Calculated properties

1. amorphous Al2O3 on amorphous InGaZnO4, added S atom (bonded to 1 O at 1.71 Å, 1 In at 2.43 Å, 1 Zn at 2.57 Å and 1 Ga at 2.65 Å; 0.7 Å into the amorphous InGaZnO4 from the interface) at an O vacancy with added S (charge +2; 0.7 Å into the amorphous InGaZnO4 from the interface) in a stack: PBEsol ΔSCF on HSE06 geometries (remark: atoms' shifts narrowly missed their lab check; one small model of the interface; includes a wider rearrangement of the stack; atoms move off their sites) S 2p3/2 BE vs. amorphous InGaZnO4 VBM (calibrated to one measured line) 162.32 eV